Computed values

| Crystal | System | Theory | Remark | ¹⁷O C_Q [MHz] | Asymmetry η<sub>Q</sub> of the quadrupole coupling tensor |
|---|---|---|---|---|---|
| a-InGaZnO<sub>4</sub> | O atom (bonded to 3 In; 1.81 Å from the defect) at interstitial H (charge +1; as a hydroxyl; nearest metals Ga at 2.4 Å, In at 2.5 Å, In at 2.7 Å, In at 2.9 Å and In at 3.0 Å) | r2SCAN | such values missed their lab check; a learned potential made the glass | 3.87 | 0.25 |